First-principles data

| formula | system | theory | remark | gold-chlorine distance in the transition-state geometry, for the bond that forms [Å] | r(Au-Cl) at the TS, bond broken [Å] | lower bound on the imaginary frequency of the transition state [cm⁻¹] |
|---|---|---|---|---|---|---|
| Au(111) with 5.2×10¹⁴ Cl/cm² on its terrace | etch step *AuCl2 + *Cl → AuCl3(g) (the Au is an adatom, and takes Cl from the terrace), lateral cell area of 1.16 nm² | r2SCAN+rVV10 | the saddle may be that of another motion | 2.42 | 4.22 | 35 |